We ran r²SCAN on an In atom (bonded to 5 O; 3.60 Å from the defect) at an O vacancy (charge +2; the missing O was bonded to 1 In, 1 Ga and 2 Zn; nearest metals In at 2.4 Å, Zn at 2.4 Å, Ga at 2.6 Å, Zn at 3.0 Å and Zn at 3.2 Å) in InGaZnO4 quenched into the amorphous state at 270 K ps⁻¹ (remark: not checked against measurements; a learned potential made the glass; without the cell's charged background, about 0.2 eV higher per unit of positive charge; with the core hole its sign may differ) and found that its initial-state In 1s binding-energy shift (relative to its element's mean in the defect-free film) is 0.23 eV and its initial-state In 1s binding-energy shift (relative to the same atom without the defect) is 0.07 eV.